Relaxed structures from a DFT study of randomly placed Al atoms on Pt sites in PtAl2 (Fm-3m); 5.8 per 100 lattice sites, or 17% of the Pt sites

They can include metastable forms, forms that only their symmetry keeps from distorting, and reference structures, such as a clean host or a free molecule. Many lattices were held, and may come from another functional. Learned potentials proposed many of the starting structures, and made any amorphous part.

A periodic cell (150 Al and 57 Pt atoms), relaxed in PBEsol with the lattice free:
207
Lattice="5.9488 -8.9352 8.9178 -11.8481 -8.8932 -2.9637 8.8912 -8.9053 -11.8392" pbc="T T T"
Al -1.395 -16.386 -13.385
Al -2.932 -14.82 -11.869
Pt 0.019 -17.816 -11.847
Pt 2.974 -14.831 -11.846
Al 5.931 -11.843 -11.84
Al 1.424 -19.357 -10.416
Al -1.463 -19.31 -10.358
Al 1.45 -16.268 -10.42
Al 4.441 -16.227 -10.356
Al 1.496 -13.336 -10.366
Al 4.311 -10.372 -10.386
Al 7.554 -10.406 -10.356
Al -4.352 -16.383 -10.34
Al -1.407 -16.378 -10.329
Al 4.413 -13.397 -10.299
Al -1.406 -13.29 -10.321
Pt 0.009 -20.815 -8.882
Pt -2.936 -17.825 -8.864
Al 2.969 -17.821 -8.856
Al -5.914 -14.851 -8.876
Pt 5.942 -14.855 -8.868
Pt 0.016 -14.823 -8.885
Pt 2.966 -11.859 -8.881
Pt 8.912 -11.903 -8.868
Pt -2.944 -11.843 -8.883
Al 5.935 -8.92 -8.905
Al -1.438 -16.326 -7.477
Al -1.406 -13.279 -7.455
Al 1.5 -22.302 -7.391
Al 1.512 -19.454 -7.402
Al -1.509 -19.375 -7.442
Al -4.381 -16.397 -7.393
Al 7.423 -16.341 -7.377
Al 1.516 -16.19 -7.404
Al 4.456 -13.359 -7.397
Al 7.418 -13.389 -7.374
Al 10.373 -13.38 -7.385
Al 1.511 -13.326 -7.391
Al -4.416 -13.229 -7.396
Al -1.477 -10.36 -7.409
Al 1.473 -10.375 -7.404
Al -4.441 -10.349 -7.416
Al 4.328 -7.435 -7.423
Al 4.531 -19.362 -7.309
Al 4.534 -16.279 -7.311
Al -7.472 -13.276 -7.347
Al 4.406 -10.456 -7.336
Al 7.47 -10.477 -7.346
Pt 2.989 -20.795 -5.898
Al 0.063 -17.827 -5.921
Pt 5.95 -17.821 -5.886
Pt 8.908 -14.869 -5.907
Al -2.936 -14.824 -5.879
Pt 2.993 -14.837 -5.899
Pt -5.921 -11.86 -5.92
Pt 0.02 -11.855 -5.92
Pt 5.935 -11.899 -5.911
Pt -2.961 -8.879 -5.926
Pt 2.952 -8.907 -5.917
Al 1.45 -22.229 -4.486
Al 4.539 -22.207 -4.488
Al 10.336 -19.254 -4.471
Al 4.389 -10.466 -4.493
Al 7.464 -10.488 -4.468
Al -4.491 -10.308 -4.508
Al -1.429 -10.306 -4.517
Al -4.444 -7.387 -4.454
Al 7.439 -22.291 -4.404
Al -1.475 -19.38 -4.364
Al 4.472 -19.297 -4.399
Al 7.419 -19.314 -4.414
Al 13.35 -16.356 -4.432
Al 4.479 -16.334 -4.407
Al 7.425 -16.341 -4.414
Al 10.386 -16.342 -4.43
Al 4.47 -13.379 -4.421
Al 7.419 -13.387 -4.436
Al 10.393 -13.4 -4.416
Al -7.415 -13.346 -4.423
Al -4.568 -13.345 -4.409
Al -1.328 -13.329 -4.41
Al 1.524 -13.34 -4.442
Al -10.358 -10.386 -4.442
Al -7.409 -10.379 -4.448
Al 1.487 -10.381 -4.429
Al -1.485 -7.391 -4.443
Al 1.444 -7.414 -4.444
Al 4.32 -7.436 -4.414
Al 1.462 -4.451 -4.429
Al 1.573 -19.361 -4.331
Al -1.437 -16.365 -4.316
Al -4.439 -16.336 -4.296
Al 1.58 -16.271 -4.343
Pt 11.868 -14.872 -2.953
Pt -8.886 -11.869 -2.962
Pt -5.93 -8.893 -2.973
Pt -0.001 -8.884 -2.958
Pt -2.965 -5.915 -2.961
Pt 2.952 -5.929 -2.951
Pt 0.031 -20.798 -2.92
Pt 5.954 -20.793 -2.932
Pt -2.931 -17.828 -2.931
Pt 2.997 -17.813 -2.926
Pt 8.89 -17.819 -2.944
Pt 0.023 -14.856 -2.936
Pt 5.949 -14.865 -2.935
Pt -5.935 -14.848 -2.924
Al -2.954 -11.873 -2.944
Pt 2.979 -11.879 -2.942
Pt 8.914 -11.912 -2.948
Al 5.911 -8.939 -2.922
Al 13.359 -16.342 -1.574
Al 1.534 -22.164 -1.461
Al 4.464 -19.3 -1.454
Al 7.417 -16.355 -1.451
Al 10.331 -16.287 -1.517
Al -1.486 -13.493 -1.452
Al 7.494 -13.451 -1.509
Al -7.415 -13.354 -1.471
Al 1.554 -13.426 -1.515
Al 4.422 -13.435 -1.51
Al 10.396 -13.385 -1.463
Al -10.344 -10.394 -1.477
Al -7.411 -10.392 -1.487
Al -4.573 -10.398 -1.487
Al 7.539 -10.428 -1.456
Al -1.408 -10.342 -1.52
Al 1.529 -10.326 -1.524
Al -7.396 -7.408 -1.494
Al -4.488 -7.367 -1.549
Al 1.481 -7.413 -1.466
Al -1.438 -7.344 -1.527
Al -4.501 -4.474 -1.533
Al -1.426 -4.482 -1.525
Al 1.477 -4.452 -1.478
Al -1.444 -19.3 -1.439
Al 1.51 -19.28 -1.433
Al 7.401 -19.31 -1.448
Al -1.461 -16.367 -1.428
Al -4.428 -16.342 -1.44
Al 1.496 -16.346 -1.437
Al 4.459 -16.344 -1.44
Al -4.492 -13.437 -1.388
Al 4.348 -10.419 -1.421
Al 4.371 -7.362 -1.394
Pt 0.021 -17.819 0.044
Pt 5.943 -17.823 0.031
Pt -2.955 -14.874 0.044
Pt 2.975 -14.857 0.027
Pt 8.907 -14.872 0.036
Pt -5.932 -11.897 0.018
Al 0.007 -11.893 0.024
Al 5.957 -11.898 0.033
Al -2.966 -8.93 0.017
Pt 2.962 -8.905 0.031
Pt 0.007 -5.931 0.011
Al -1.45 -19.305 1.519
Al -4.425 -16.357 1.508
Al -1.459 -16.352 1.517
Al 7.401 -16.359 1.524
Al 1.505 -16.345 1.518
Al 4.453 -16.346 1.506
Al -7.391 -13.388 1.498
Al -4.443 -13.39 1.511
Al 10.33 -13.313 1.461
Al -4.446 -10.523 1.52
Al -1.401 -7.382 1.55
Al 1.491 -7.416 1.491
Al 4.456 -7.439 1.521
Al -1.438 -4.501 1.536
Al 1.498 -4.471 1.492
Al -1.517 -13.446 1.579
Al 1.537 -13.434 1.567
Al 4.411 -13.427 1.561
Al 7.484 -13.437 1.577
Al -1.465 -10.404 1.624
Al 4.417 -10.352 1.563
Al 7.494 -10.354 1.58
Al 1.543 -10.344 1.557
Pt -2.94 -17.829 2.995
Pt -5.909 -14.87 2.978
Pt 0.015 -14.86 2.997
Pt 5.937 -14.853 2.992
Pt -2.948 -11.904 2.996
Pt 2.974 -11.888 2.985
Pt 8.907 -11.893 3.011
Pt 0.015 -8.912 2.996
Pt 5.942 -8.934 3.001
Pt 2.97 -5.955 2.985
Al -4.412 -16.338 4.457
Al -1.452 -16.343 4.471
Al -4.426 -13.39 4.457
Al -1.46 -13.368 4.488
Al 1.499 -13.374 4.474
Al 4.448 -13.369 4.473
Al -1.452 -10.409 4.497
Al 1.495 -10.413 4.461
Al 4.451 -10.421 4.469
Al 7.428 -10.415 4.49
Al 4.455 -7.452 4.459
Al 1.498 -7.449 4.464
Pt -5.88 -17.826 5.931
Pt -2.934 -14.864 5.943
Pt 2.977 -8.922 5.934
Pt 0.019 -11.889 5.954
Pt 5.947 -11.895 5.952
Al 4.516 -10.349 7.361

A periodic cell (150 Al and 57 Pt atoms), relaxed in PBEsol with the lattice free:
207
Lattice="8.9075 8.9189 -5.9464 -11.8382 8.8871 -2.9632 0.0027 8.8985 14.8395" pbc="T T T"
Al -4.462 16.271 -7.383
Al -1.403 16.287 -7.365
Pt 0.02 11.874 -5.947
Pt -2.937 14.839 -5.943
Al 4.453 7.418 -4.46
Al -4.411 10.381 -4.453
Al -1.469 10.395 -4.476
Al 1.484 10.39 -4.473
Al -7.377 13.358 -4.458
Al -4.419 13.356 -4.457
Al -1.465 13.35 -4.471
Al 1.496 13.357 -4.484
Al -4.412 16.312 -4.457
Al -1.451 16.319 -4.458
Al 1.501 16.32 -4.466
Al 4.404 10.332 -4.404
Al -7.313 10.435 -4.399
Al 4.408 13.394 -4.408
Al 7.42 10.396 -4.345
Pt 2.983 5.948 -2.98
Pt -5.901 8.902 -2.959
Pt 0.018 8.91 -2.986
Pt 5.945 8.899 -2.971
Pt -8.853 11.871 -2.972
Pt -2.945 11.884 -2.987
Pt 2.979 11.868 -2.985
Pt -5.893 14.834 -2.982
Pt 0.015 14.835 -2.987
Pt -2.93 17.792 -2.978
Al -1.411 7.376 -1.556
Al 1.574 10.332 -1.561
Al -1.467 10.394 -1.611
Al -4.494 10.462 -1.553
Al -1.521 13.421 -1.556
Al 1.557 13.404 -1.572
Al -4.483 4.489 -1.538
Al -1.426 4.494 -1.536
Al 1.511 4.482 -1.491
Al -7.398 7.41 -1.471
Al -4.492 7.358 -1.546
Al 1.503 7.418 -1.503
Al 4.463 7.437 -1.497
Al -7.39 10.373 -1.477
Al 4.477 10.386 -1.483
Al 7.43 10.375 -1.48
Al -7.382 13.347 -1.502
Al 4.465 13.341 -1.485
Al -4.432 13.363 -1.49
Al -4.416 16.317 -1.494
Al -1.453 16.328 -1.502
Al 1.49 16.342 -1.533
Al -4.403 19.262 -1.484
Al -1.458 19.281 -1.5
Al -10.277 10.433 -1.427
Al 0 0.019 -0.006
Al -2.96 2.948 -0.002
Pt -5.918 5.923 -0.002
Pt 0.015 5.932 -0.018
Pt -8.874 8.891 0.008
Al -2.963 8.915 -0.018
Pt 2.991 8.899 -0.014
Pt -5.918 11.877 -0.009
Al 0.014 11.868 -0.004
Pt 5.963 11.864 -0.012
Pt -8.843 14.814 -0.021
Pt -2.949 14.845 -0.014
Pt 2.964 14.821 -0.019
Pt -5.879 17.792 -0.016
Pt 0.014 17.821 -0.031
Pt -2.929 20.765 -0.009
Al -1.495 7.31 1.448
Al 1.564 7.349 1.393
Al -10.285 13.267 1.408
Al -7.303 16.258 1.41
Al 1.493 16.348 1.351
Al -1.527 16.401 1.415
Al 1.441 19.352 1.414
Al 1.501 4.448 1.462
Al -1.412 4.481 1.515
Al -4.503 7.375 1.521
Al 4.477 7.429 1.459
Al -10.353 10.349 1.498
Al -7.411 10.379 1.484
Al -4.503 10.446 1.527
Al -1.539 10.426 1.536
Al 1.62 10.364 1.48
Al 4.486 10.388 1.46
Al -7.378 13.332 1.486
Al 4.477 13.318 1.479
Al 7.369 13.292 1.531
Al -4.451 13.372 1.482
Al -1.573 13.386 1.487
Al 1.605 13.352 1.495
Al 4.45 16.175 1.488
Al -4.413 16.316 1.487
Al -4.403 19.285 1.47
Al -1.464 19.295 1.471
Al -1.453 22.245 1.489
Pt 0.013 2.954 2.97
Pt -2.968 5.913 2.958
Pt -5.928 8.902 2.957
Al -0.003 8.884 2.99
Pt -8.88 11.859 2.963
Pt -2.958 11.892 2.977
Pt 2.99 11.864 2.969
Pt -5.907 14.832 2.966
Pt 5.959 14.824 2.968
Al 0.03 14.869 2.966
Pt -2.946 17.803 2.965
Al 2.992 17.805 2.953
Pt -5.896 20.757 2.967
Pt 0.033 20.769 2.961
Pt -2.935 23.718 2.975
Al -1.54 4.364 4.393
Al -4.529 7.345 4.393
Al -1.581 7.352 4.436
Al 1.578 7.351 4.403
Al -7.408 10.377 4.435
Al -4.515 10.447 4.387
Al 4.547 10.445 4.379
Al 4.475 13.356 4.449
Al -4.473 19.214 4.41
Al -1.409 19.237 4.395
Al -4.471 22.281 4.404
Al -1.396 22.273 4.409
Al -1.497 10.496 4.499
Al 1.495 10.495 4.466
Al -10.29 13.265 4.525
Al -7.387 13.34 4.452
Al -1.523 13.343 4.517
Al 1.561 13.322 4.513
Al -4.441 13.371 4.461
Al 7.432 13.351 4.458
Al -7.329 16.245 4.512
Al -4.437 16.314 4.458
Al 4.539 16.259 4.509
Al 7.44 16.331 4.457
Al -1.537 16.371 4.514
Al -7.337 19.353 4.509
Al 1.465 19.35 4.505
Al 1.521 16.332 4.568
Al 0.015 5.92 5.936
Al 2.997 8.908 5.922
Pt -5.927 11.878 5.935
Pt 0.011 11.898 5.948
Pt 2.987 14.843 5.949
Pt -5.925 17.792 5.943
Pt 0.027 17.798 5.937
Pt 5.946 17.809 5.923
Al -2.942 20.756 5.942
Pt 2.99 20.779 5.932
Pt 0.032 23.743 5.935
Al -3.006 8.903 5.972
Pt -8.87 14.81 5.951
Pt -2.956 14.847 5.952
Al -4.459 10.524 7.445
Al -7.399 13.343 7.437
Al -4.439 13.381 7.419
Al -1.474 13.37 7.438
Al 1.499 13.377 7.434
Al 4.456 13.364 7.421
Al -10.409 16.24 7.399
Al -7.345 16.258 7.386
Al -4.433 16.319 7.423
Al -1.459 16.317 7.428
Al 1.503 16.326 7.449
Al 4.46 16.318 7.431
Al 7.364 16.277 7.367
Al 4.401 19.228 7.375
Al -7.352 19.332 7.394
Al 1.503 19.291 7.422
Al 1.51 22.258 7.409
Al -1.471 7.409 7.538
Al 1.511 7.426 7.514
Al 1.461 10.449 7.466
Al -1.417 10.457 7.485
Al -4.474 19.222 7.469
Al -1.405 19.222 7.467
Al -4.466 22.282 7.47
Al -1.408 22.298 7.455
Pt 0.016 8.905 8.905
Pt -2.959 11.886 8.911
Pt 2.973 11.889 8.91
Pt -5.912 14.831 8.919
Pt 0.013 14.844 8.912
Pt 5.939 14.842 8.904
Al -8.869 17.786 8.926
Pt -2.943 17.794 8.904
Pt 2.979 17.803 8.902
Pt -5.9 20.768 8.905
Al 1.442 10.443 10.339
Al -4.376 10.438 10.446
Al -1.47 10.38 10.373
Al -7.39 13.342 10.397
Al -4.436 13.361 10.385
Al -1.471 13.358 10.383
Al 1.496 13.369 10.39
Al 4.457 13.369 10.378
Al -10.369 16.203 10.398
Al -4.415 16.324 10.381
Al -1.469 16.324 10.383
Al 1.503 16.334 10.388
Al -7.326 16.256 10.466
Pt 0.017 11.887 11.859
Pt -2.945 14.834 11.864
Al -1.482 10.391 13.228
Al 1.499 10.51 13.353

A periodic cell (150 Al and 57 Pt atoms), relaxed in PBEsol with the lattice free:
207
Lattice="11.8426 -2.9667 8.9067 2.963 14.8267 -0.0054 -5.9363 2.962 14.8633" pbc="T T T"
Al -0.001 0.003 0.001
Al 1.549 1.415 1.544
Al 1.484 4.572 1.486
Al 1.491 7.444 1.484
Al 1.509 10.376 1.475
Al 4.506 13.267 1.534
Pt 2.979 -0.023 2.986
Al 0.005 2.959 2.964
Pt 2.968 5.94 2.975
Pt 5.923 8.897 2.975
Pt 2.974 11.853 2.971
Al 1.484 7.428 4.436
Al 7.399 7.41 4.44
Al 1.494 10.383 4.442
Al 7.403 10.377 4.446
Al -1.539 1.422 4.513
Al 1.537 1.423 4.521
Al 4.45 1.484 4.464
Al 4.446 4.447 4.461
Al 1.542 4.505 4.514
Al 4.44 7.415 4.454
Al 4.439 10.37 4.455
Al 1.494 13.33 4.458
Al 4.443 13.333 4.453
Al 7.408 13.335 4.453
Pt 5.918 -0.005 5.93
Pt 2.962 2.962 5.938
Pt 8.867 2.968 5.939
Pt 0.012 5.923 5.937
Pt 5.914 5.931 5.928
Pt 2.969 8.897 5.93
Pt 8.878 8.904 5.917
Pt 0.003 11.868 5.942
Pt 5.926 11.858 5.923
Pt 2.965 14.824 5.929
Al 7.35 7.471 7.34
Al 1.543 10.435 7.348
Al 7.386 -1.485 7.416
Al -1.484 1.475 7.427
Al 1.477 1.477 7.42
Al 4.44 1.482 7.416
Al 7.392 1.474 7.415
Al 10.355 1.483 7.419
Al -1.465 4.435 7.436
Al 1.477 4.424 7.442
Al 7.338 4.394 7.355
Al 10.42 4.39 7.371
Al 4.422 4.452 7.411
Al -1.507 7.352 7.375
Al 1.545 7.353 7.357
Al 4.436 7.408 7.412
Al 10.417 7.484 7.355
Al 4.451 10.384 7.407
Al 7.396 10.381 7.396
Al 10.348 10.392 7.403
Al 4.437 13.335 7.39
Al 7.396 13.349 7.396
Al 1.479 13.36 7.397
Pt 2.961 0.003 8.884
Pt 8.865 -0.003 8.891
Pt -0.002 2.951 8.907
Pt 5.911 2.956 8.891
Pt 11.84 2.969 8.904
Pt 2.947 5.921 8.901
Al 8.884 5.938 8.898
Al 0.017 8.893 8.902
Pt 5.911 8.893 8.89
Pt 11.849 8.911 8.898
Pt 2.961 11.862 8.892
Pt 8.875 11.876 8.879
Pt -0.007 14.835 8.905
Al -1.534 1.535 10.346
Al 1.532 1.532 10.335
Al 10.293 1.529 10.328
Al 4.352 4.375 10.317
Al 7.335 7.449 10.342
Al 4.363 7.456 10.34
Al 4.4 10.325 10.344
Al 7.394 10.409 10.266
Al 10.407 10.451 10.321
Al 1.459 13.343 10.278
Al 4.462 13.338 10.259
Al 7.46 13.413 10.33
Al 7.376 -1.472 10.397
Al 10.238 -1.488 10.391
Al 4.442 1.482 10.381
Al 7.382 1.454 10.384
Al 7.408 4.32 10.37
Al -1.486 4.437 10.388
Al 1.45 4.444 10.404
Al -1.527 7.352 10.438
Al 10.48 7.427 10.386
Al -1.582 10.361 10.388
Al 1.577 10.373 10.399
Al -1.555 13.423 10.352
Al 10.431 4.397 10.452
Al 1.516 7.339 10.463
Al 13.284 10.312 10.452
Pt 5.909 0.005 11.886
Pt -2.961 2.951 11.88
Pt 2.939 2.953 11.877
Pt 8.889 2.953 11.877
Pt -0.016 5.923 11.891
Al 5.907 5.895 11.882
Pt 11.852 5.943 11.877
Pt -2.971 8.896 11.89
Pt 2.951 8.893 11.891
Al 8.866 8.91 11.878
Al -0.011 11.862 11.882
Al 5.922 11.871 11.884
Pt 11.834 11.853 11.876
Al 2.973 14.793 11.879
Al 4.373 1.43 13.32
Al 7.45 1.42 13.308
Al -4.446 4.441 13.252
Al -1.431 4.393 13.317
Al -1.432 7.459 13.324
Al -1.434 16.251 13.313
Al -1.529 1.518 13.431
Al 1.516 1.544 13.439
Al 10.316 1.535 13.424
Al 4.306 4.432 13.369
Al 7.519 4.43 13.373
Al 1.451 4.453 13.375
Al 10.388 4.451 13.365
Al 1.465 7.402 13.388
Al 10.428 7.365 13.421
Al 4.37 7.458 13.417
Al -1.549 10.327 13.442
Al 1.511 10.309 13.447
Al 4.378 10.335 13.427
Al 10.426 10.435 13.429
Al 10.357 13.338 13.358
Al -1.564 13.389 13.423
Al 7.462 13.403 13.435
Al 7.381 7.404 13.471
Al 7.387 10.393 13.496
Al 1.469 13.326 13.485
Al 4.448 13.328 13.504
Pt 8.888 -0.011 14.844
Pt -0.017 2.955 14.872
Al 5.914 2.967 14.87
Al -2.98 5.925 14.867
Pt 2.942 5.927 14.864
Pt 8.892 5.935 14.86
Pt -0.019 8.89 14.874
Pt 5.908 8.898 14.869
Pt -2.968 11.861 14.864
Pt 2.948 11.855 14.886
Pt 8.879 11.862 14.864
Pt -0.008 14.811 14.858
Pt 5.909 14.826 14.872
Al 1.455 4.449 16.347
Al 1.467 7.406 16.348
Al 4.374 7.478 16.304
Al 7.435 7.476 16.326
Al 10.317 7.476 16.297
Al 10.359 10.384 16.342
Al 7.394 13.33 16.35
Al 10.363 13.337 16.329
Al 4.368 1.424 16.401
Al 7.46 1.403 16.388
Al 1.452 1.477 16.361
Al -1.427 4.383 16.407
Al 4.315 4.441 16.368
Al 7.495 4.461 16.36
Al -1.432 7.464 16.411
Al -1.493 10.386 16.365
Al 1.46 10.373 16.357
Al 4.433 10.387 16.357
Al 7.39 10.387 16.375
Al -1.483 13.33 16.354
Al 1.468 13.335 16.372
Al 4.426 13.346 16.371
Al 1.476 16.284 16.352
Pt 5.909 -0.002 17.818
Pt 2.93 2.954 17.842
Pt 8.883 2.952 17.816
Pt -0.015 5.925 17.84
Al 5.897 5.926 17.842
Pt 2.94 8.903 17.833
Pt 8.873 8.909 17.837
Pt 5.906 11.869 17.84
Pt 2.949 14.821 17.84
Al 1.465 1.479 19.319
Al 4.435 1.467 19.306
Al 7.398 1.471 19.292
Al 1.456 4.447 19.316
Al 1.452 7.412 19.296
Al 4.424 10.387 19.3
Al 7.378 10.387 19.327
Al 4.431 13.346 19.322
Al 7.397 13.352 19.3
Al 10.34 13.357 19.287
Al 4.361 4.39 19.381
Al 7.443 4.382 19.366
Al 4.355 7.471 19.37
Al 7.429 7.478 19.379
Pt 5.9 2.956 20.793
Pt 5.897 8.902 20.802
Pt 8.862 11.873 20.795
Pt 5.9 14.828 20.786
Al 4.36 1.531 22.216
Al 7.33 4.512 22.223
Al 7.323 13.29 22.216
Al 7.388 7.42 22.294
Al 7.388 10.372 22.281

A periodic cell (138 Al and 69 Pt atoms), relaxed in PBEsol with the lattice free:
207
Lattice="5.8984 -8.8339 8.8218 -11.8064 -8.8442 -2.9446 8.8617 -8.85 -11.7877" pbc="T T T"
Al -1.47 -16.219 -13.26
Pt 0.005 -17.692 -11.789
Pt -2.946 -14.745 -11.785
Pt 2.958 -14.745 -11.788
Pt 5.909 -11.798 -11.788
Al -1.472 -19.163 -10.319
Al 1.481 -19.164 -10.32
Al -4.423 -16.216 -10.315
Al -1.471 -16.217 -10.316
Al 1.48 -16.216 -10.318
Al 4.433 -16.217 -10.319
Al -1.471 -13.269 -10.314
Al 1.482 -13.27 -10.315
Al 4.432 -13.269 -10.317
Al 4.434 -10.323 -10.315
Al 7.384 -10.322 -10.316
Pt 0.003 -20.637 -8.848
Pt -2.948 -17.69 -8.844
Pt 2.956 -17.69 -8.847
Pt -5.9 -14.743 -8.84
Pt 0.004 -14.743 -8.843
Pt 5.908 -14.743 -8.846
Pt -2.947 -11.796 -8.839
Pt 2.956 -11.796 -8.842
Pt 8.86 -11.795 -8.845
Pt 5.908 -8.848 -8.841
Al 1.479 -22.109 -7.378
Al -1.473 -19.162 -7.375
Al 1.478 -19.161 -7.376
Al 4.431 -19.162 -7.378
Al -4.424 -16.215 -7.371
Al -1.473 -16.214 -7.372
Al 1.48 -16.215 -7.374
Al 4.431 -16.214 -7.375
Al 7.383 -16.215 -7.377
Al -7.376 -13.268 -7.367
Al -4.425 -13.267 -7.368
Al -1.472 -13.268 -7.37
Al 1.479 -13.267 -7.371
Al 4.432 -13.268 -7.373
Al 7.383 -13.267 -7.375
Al 10.335 -13.267 -7.376
Al -4.424 -10.321 -7.366
Al -1.473 -10.32 -7.367
Al 1.48 -10.321 -7.369
Al 4.431 -10.32 -7.371
Al 7.384 -10.321 -7.372
Al 4.432 -7.374 -7.368
Pt 2.954 -20.635 -5.905
Pt 0.002 -17.688 -5.901
Pt 5.906 -17.688 -5.904
Pt -2.949 -14.74 -5.897
Pt 2.955 -14.741 -5.9
Pt 8.858 -14.74 -5.904
Pt -5.901 -11.793 -5.894
Pt 0.003 -11.794 -5.897
Pt 5.906 -11.793 -5.9
Pt -2.949 -8.847 -5.893
Pt 2.955 -8.846 -5.896
Al 1.477 -22.106 -4.434
Al 4.43 -22.107 -4.436
Al 7.381 -22.106 -4.438
Al -1.475 -19.159 -4.43
Al 1.478 -19.16 -4.432
Al 4.429 -19.159 -4.434
Al 7.382 -19.16 -4.435
Al 10.333 -19.158 -4.437
Al -4.427 -16.211 -4.427
Al -1.474 -16.213 -4.428
Al 1.477 -16.212 -4.43
Al 4.43 -16.213 -4.431
Al 7.381 -16.212 -4.433
Al 10.334 -16.212 -4.435
Al 13.285 -16.211 -4.436
Al -7.379 -13.265 -4.423
Al -4.426 -13.266 -4.424
Al -1.475 -13.265 -4.426
Al 1.478 -13.266 -4.427
Al 4.429 -13.265 -4.429
Al 7.382 -13.265 -4.43
Al 10.333 -13.264 -4.432
Al -10.33 -10.318 -4.419
Al -7.377 -10.319 -4.421
Al -4.426 -10.318 -4.422
Al -1.473 -10.319 -4.424
Al 1.477 -10.317 -4.425
Al 4.43 -10.318 -4.427
Al 7.381 -10.317 -4.428
Al -4.425 -7.372 -4.42
Al -1.474 -7.37 -4.421
Al 1.478 -7.371 -4.423
Al 4.429 -7.37 -4.425
Al 1.478 -4.423 -4.421
Pt 0.001 -20.632 -2.959
Pt 5.905 -20.632 -2.963
Pt -2.951 -17.685 -2.956
Pt 2.953 -17.685 -2.959
Pt 8.857 -17.685 -2.962
Pt -5.903 -14.738 -2.952
Pt 0.001 -14.738 -2.955
Pt 5.905 -14.738 -2.958
Pt 11.809 -14.738 -2.961
Pt -2.951 -11.791 -2.951
Pt 2.953 -11.791 -2.954
Pt 8.857 -11.791 -2.957
Pt 0.001 -8.844 -2.95
Pt 5.905 -8.843 -2.953
Pt -8.855 -11.791 -2.948
Pt -5.903 -8.844 -2.947
Pt -2.951 -5.897 -2.947
Pt 2.953 -5.897 -2.95
Al 1.476 -22.104 -1.49
Al -1.476 -19.157 -1.487
Al 1.475 -19.156 -1.488
Al 4.428 -19.158 -1.49
Al 7.379 -19.156 -1.491
Al -4.428 -16.21 -1.483
Al -1.476 -16.209 -1.484
Al 1.477 -16.21 -1.486
Al 4.428 -16.209 -1.487
Al 7.381 -16.21 -1.489
Al 10.331 -16.209 -1.491
Al 13.284 -16.21 -1.492
Al -7.38 -13.264 -1.479
Al -4.429 -13.262 -1.48
Al -1.475 -13.263 -1.482
Al 1.476 -13.262 -1.483
Al 4.429 -13.263 -1.485
Al 7.379 -13.262 -1.487
Al 10.332 -13.263 -1.488
Al -10.331 -10.317 -1.475
Al -7.38 -10.315 -1.477
Al -4.427 -10.317 -1.478
Al -1.476 -10.315 -1.48
Al 1.477 -10.316 -1.481
Al 4.428 -10.315 -1.483
Al 7.381 -10.316 -1.485
Al -7.379 -7.37 -1.474
Al -4.428 -7.368 -1.476
Al -1.475 -7.369 -1.477
Al 1.476 -7.368 -1.479
Al 4.429 -7.369 -1.481
Al -4.427 -4.423 -1.473
Al -1.476 -4.421 -1.475
Al 1.477 -4.422 -1.477
Pt -0.001 -17.683 -0.013
Pt 5.903 -17.683 -0.016
Pt -2.953 -14.736 -0.009
Pt 2.951 -14.736 -0.013
Pt 8.855 -14.735 -0.016
Pt -5.905 -11.789 -0.005
Pt -0.001 -11.789 -0.009
Pt 5.903 -11.788 -0.012
Pt -2.953 -8.842 -0.005
Pt 2.951 -8.841 -0.008
Pt -0.001 -5.894 -0.004
Pt 0 0 0.001
Al -1.478 -19.154 1.457
Al -4.43 -16.207 1.461
Al -1.477 -16.208 1.46
Al 1.474 -16.207 1.458
Al 4.427 -16.208 1.456
Al 7.378 -16.207 1.455
Al -7.382 -13.26 1.465
Al -4.429 -13.261 1.464
Al -1.478 -13.26 1.462
Al 1.475 -13.261 1.46
Al 4.426 -13.259 1.459
Al 7.379 -13.261 1.457
Al 10.33 -13.259 1.456
Al -4.43 -10.313 1.466
Al -1.477 -10.314 1.464
Al 1.474 -10.312 1.463
Al 4.427 -10.313 1.461
Al 7.378 -10.312 1.46
Al -1.478 -7.366 1.467
Al 1.475 -7.367 1.465
Al 4.426 -7.365 1.463
Al -1.477 -4.42 1.469
Al 1.474 -4.418 1.467
Pt -2.954 -17.681 2.932
Pt -5.906 -14.734 2.936
Pt -0.002 -14.733 2.933
Pt 5.901 -14.733 2.93
Pt -2.954 -11.787 2.937
Pt 2.95 -11.786 2.933
Pt 8.853 -11.786 2.93
Pt -0.003 -8.839 2.938
Pt 5.902 -8.839 2.934
Pt 2.95 -5.892 2.938
Al -4.431 -16.206 4.405
Al -1.48 -16.205 4.403
Al -4.432 -13.258 4.408
Al -1.479 -13.259 4.406
Al 1.472 -13.257 4.404
Al 4.425 -13.258 4.402
Al -1.479 -10.311 4.408
Al 1.473 -10.312 4.407
Al 4.424 -10.31 4.405
Al 7.377 -10.311 4.403
Al 1.472 -7.363 4.409
Al 4.425 -7.364 4.407
Pt -2.956 -14.731 5.878
Pt -0.004 -11.784 5.879
Pt 5.9 -11.784 5.876
Pt 2.948 -8.837 5.88
Al 4.424 -10.309 7.349
